According to rev-vdW-DF2, CH₃ adlayer on the Mo(110) surface (slab cell with a surface area of 1.12 nm²) has a mean energy of adsorption per adsorbed species at 10.7 nm⁻² (more negative = stronger binding, zero = unbound) of -1.98 eV.

At the rev-vdW-DF2 level, surface-bound PF₃ on the Si-terminated (112) plane of tetragonal-phase MoSi₂ (slab cell with a surface area of 1.24 nm²) (remark: not checked against measurements; the surface itself rearranges) shows a mean energy of adsorption per adsorbed species at 4.8 nm⁻² (more negative = stronger binding, zero = unbound) of -0.36 eV.

According to rev-vdW-DF2, an adlayer of cod on Si-terminated PtSi(011) (axes b < a < c) (1.58 nm² cell, cod: 1,5-cyclooctadiene) (remark: not checked against measurements; a forced packing, past saturation) has a mean energy of adsorption per adsorbed species at 3.8 nm⁻² (more negative = stronger binding, zero = unbound) of -1.05 eV.

According to r2SCAN+rVV10//rev-vdW-DF2, an adlayer of CH3 on Co/Si-terminated CoSi(100) (1.17 nm² cell) (remark: not checked against measurements; the surface itself rearranges; lies above a mixture of thinner and denser layers in rev-vdW-DF2; the slab's lower magnetic state isn't used) has a mean energy of adsorption per adsorbed species at 12.8 nm⁻² (more negative = stronger binding, zero = unbound) of -1.02 eV.

According to optB88-vdW//rev-vdW-DF2, an adlayer of CH3 on Si/Ti-terminated Ti5Si3(0001) (1.44 nm² cell) (remark: not checked against measurements; its magnetic state may differ from rev-vdW-DF2's; the program warned about an electronic state) has a mean energy of adsorption per adsorbed species at 5.6 nm⁻² (more negative = stronger binding, zero = unbound) of -2.24 eV, a mean energy of adsorption per adsorbed species at 6.9 nm⁻² (more negative = stronger binding, zero = unbound) of -2.13 eV and a mean energy of adsorption per adsorbed species at 8.3 nm⁻² (more negative = stronger binding, zero = unbound) of -2.04 eV.

According to RPBE//rev-vdW-DF2, C₆H₆ adlayer on Al-terminated Al₃Ti(110) (slab cell with a surface area of 1.87 nm²) (remark: not checked against measurements) has a mean energy of adsorption per adsorbed species at 0.5 nm⁻² (more negative = stronger binding, zero = unbound) of 0.19 eV, a mean energy of adsorption per adsorbed species at 1.1 nm⁻² (more negative = stronger binding, zero = unbound) of 0.21 eV, a mean energy of adsorption per adsorbed species at 1.6 nm⁻² (more negative = stronger binding, zero = unbound) of 0.21 eV and a mean energy of adsorption per adsorbed species at 2.1 nm⁻² (more negative = stronger binding, zero = unbound) of 0.23 eV.

At the optB88-vdW//rev-vdW-DF2 level, surface-bound NO on the mixed Al/Ir-terminated (110) plane of IrAl (slab cell with a surface area of 1.02 nm²) (remark: not checked against measurements; at best metastable in rev-vdW-DF2) shows a mean energy of adsorption per adsorbed species at 13.7 nm⁻² (more negative = stronger binding, zero = unbound) of -1.18 eV.

At the RPBE//rev-vdW-DF2 level, AlF adlayer on the Ir(211) surface (slab cell with a surface area of 1.09 nm²) (remark: not checked against measurements) shows a mean energy of adsorption per adsorbed species at 0.9 nm⁻² (more negative = stronger binding, zero = unbound) of -3.65 eV, a mean energy of adsorption per adsorbed species at 5.5 nm⁻² (more negative = stronger binding, zero = unbound) of -3.67 eV, a mean energy of adsorption per adsorbed species at 6.4 nm⁻² (more negative = stronger binding, zero = unbound) of -3.57 eV, a mean energy of adsorption per adsorbed species at 11.0 nm⁻² (more negative = stronger binding, zero = unbound) of -3.30 eV, a mean energy of adsorption per adsorbed species at 11.9 nm⁻² (more negative = stronger binding, zero = unbound) of -3.20 eV and a mean energy of adsorption per adsorbed species at 12.8 nm⁻² (more negative = stronger binding, zero = unbound) of -3.09 eV.

At the rev-vdW-DF2 level, PF₃ adlayer on Si-terminated CoSi₂(111) (slab cell with a surface area of 1.12 nm²) (remark: not checked against measurements) shows a mean energy of adsorption per adsorbed species at 0.9 nm⁻² (more negative = stronger binding, zero = unbound) of -1.23 eV, a mean energy of adsorption per adsorbed species at 1.8 nm⁻² (more negative = stronger binding, zero = unbound) of -1.20 eV, a mean energy of adsorption per adsorbed species at 2.7 nm⁻² (more negative = stronger binding, zero = unbound) of -1.16 eV, a mean energy of adsorption per adsorbed species at 3.6 nm⁻² (more negative = stronger binding, zero = unbound) of -0.95 eV and a mean energy of adsorption per adsorbed species at 4.5 nm⁻² (more negative = stronger binding, zero = unbound) of -0.78 eV.

According to rev-vdW-DF2, a COD overlayer on Cu(111) (0.9 nm² cell, cod: 1,5-cyclooctadiene) (remark: not checked against measurements) has a mean energy of adsorption per adsorbed species at 1.1 nm⁻² (more negative = stronger binding, zero = unbound) of -0.71 eV and a mean energy of adsorption per adsorbed species at 2.2 nm⁻² (more negative = stronger binding, zero = unbound) of -0.70 eV.

At the rev-vdW-DF2 level, C₆H₆ adlayer on the Ru(10-11) surface (slab cell with a surface area of 0.93 nm²) (remark: not checked against measurements) shows a mean energy of adsorption per adsorbed species at 1.1 nm⁻² (more negative = stronger binding, zero = unbound) of -2.67 eV, a mean energy of adsorption per adsorbed species at 2.2 nm⁻² (more negative = stronger binding, zero = unbound) of -2.32 eV and a mean energy of adsorption per adsorbed species at 3.2 nm⁻² (more negative = stronger binding, zero = unbound) of -1.87 eV.

According to r2SCAN+rVV10//rev-vdW-DF2, surface-bound CH₃ on the mixed Al/Rh-terminated (110) plane of RhAl (slab cell with a surface area of 1.01 nm²) (remark: not checked against measurements; the surface itself rearranges; a forced packing, past saturation; may be far too high, as forms that rebuild the surface were set aside) has a mean energy of adsorption per adsorbed species at 12.9 nm⁻² (more negative = stronger binding, zero = unbound) of -0.88 eV.